Computed values

crystal  space group  case  functional  remark  result
InGaZnO4 in the amorphous state  -  In atom (bonded to 5 O; 3.97 Å from the defect) at interstitial H (charge +1; as a hydroxyl; nearest metals Ga at 2.3 Å, Ga at 2.4 Å, Zn at 2.6 Å, Zn at 2.6 Å and Ga at 2.9 Å)  HSE06 on r²SCAN geometries  such values missed their lab check, which had only other elements; a learned potential made the glass  ¹¹⁵In NMR quadrupolar coupling parameter C_Q -248 MHz
Ir  Fm-3m  free-standing 1.35 nm thick (100) film, 7 atomic layers  PBEsol on rescaled r²SCAN geometries  not checked against measurements  per-atom excess energy E_exc vs. bulk (0 K) 0.433 eV per atom; excess energy normalized by the nominal surface area at 0 K 3.31 J m⁻²
the reaction BH2OH* → BH2* + OH* on Mo(110)  -  -  harmonic transition-state theory on RPBE//rev-vdW-DF2  -  log₁₀ of the forward rate constant k_f (s⁻¹) at 200 °C 5.6; log₁₀ of the forward rate constant k_f (s⁻¹) at 300 °C 7.0; log₁₀ of the forward rate constant k_f (s⁻¹) at 400 °C 8.0; log10(k_rev/s⁻¹) at 300 °C, per site at unit coverages 4.4; log₁₀ of the surface reaction probability per collision from the gas phase at 300 °C 0.0
CH3CCHC adsorbed on IrAl(110) exposing both Al and Ir atoms  -  -  rev-vdW-DF2  this method missed its lab check  energy of formation from CH4(g) and H2(g) 4.66 eV
amorphous In-Ga-Zn oxide (In:Ga:Zn = 5:1:6)  -  Zn atom (neighbours O at 1.95, 1.96 and 2.06 Å; H at 1.69 Å; nearest metal Zn at 2.74 Å; 1.69 Å from the defect) at an O vacancy holding one H (charge +1; as H on metal; the missing O was bonded to 2 In and 2 Zn; nearest metals Zn at 2.2 Å, In at 2.2 Å, Zn at 2.6 Å, Zn at 2.6 Å and In at 2.7 Å)  HSE06 ΔSCF on r²SCAN geometries  not checked against measurements; a learned potential made the glass; without the cell's charged background, about 0.2 eV higher per unit of positive charge  Zn 2p chemical shift in binding energy, referenced to the average of all Zn sites in the defect-free film 0.30 eV
AlH3 adsorbed on NiAl(110) exposing both Al and Ni atoms  -  -  r²SCAN+rVV10//rev-vdW-DF2  the same calculation in rev-vdW-DF2 missed its lab check on binding energies  ΔG of adsorption at 200 °C and a pressure of 10 Pa, harmonic adsorbate model -1.29 eV; ΔG of adsorption at 300 °C and a pressure of 10 Pa, harmonic adsorbate model -1.04 eV; ΔG of adsorption at 400 °C and a pressure of 10 Pa, harmonic adsorbate model -0.80 eV
gas-phase reaction BH2(nPr) → BH3 + propene  -  -  transition-state theory on PBE0-D3(BJ)//ωB97M-V  not checked against measurements; the saddle lies below the separated products  log10 of the high-pressure-limit unimolecular rate constant k∞ in s⁻¹ at 200 °C 1.4; log10 of the high-pressure-limit unimolecular rate constant k∞ in s⁻¹ at 300 °C 4.2; log10 of the high-pressure-limit unimolecular rate constant k∞ in s⁻¹ at 400 °C 6.1
first intermediate in the aqueous cleavage of the B-N bond of B(NH2)(OH)-NHB(NH2)2 (a cluster model of boron nitride) by F⁻  -  3 further explicit waters, etchant at 1 mol/L, associative path; at this point: adduct  ωB97M-V/SMD//B3LYP-D4  -  B-N WBO (bond to leaving group) 0.81; intrinsic atomic orbital partial charge on the central boron atom 0.85 e; IAO charge on the leaving N -0.89 e; Wiberg bond index of the newly formed B–F bond 0.64